ordered Mg₀.₅Cd₀.₅Se (I4̄2d) was studied in HSE06, where its ω_max(Γ) of the simulation cell equals 288.6 cm^-1.